Calculated properties

Ba2Pd4AgGa3 (space group No. 115) / r2SCAN / shear modulus 17.4 GPa / Young's modulus 48.5 GPa / Poisson ratio 0.39 / density 7.84 g/cm³ / hydrostatic bulk modulus 76.4 GPa / universal anisotropy index 0.61
CePu2N4 (space group No. 227) / r2SCAN / mean electron effective mass 1.60 m_e
stillwellite-type PrGeBO5 (space group P31) / r2SCAN / quadrupole coupling size (B) 0.514 MHz / highest NQR line (B) 0.285 MHz
Cs2NaFe(CN)6 (space group No. 14) / r2SCAN / hole mass (along b) 14 m_e / hole mass (at 5° from [10−1]) 15 m_e / hole mass (at 25° from the normal to the bc plane) 23 m_e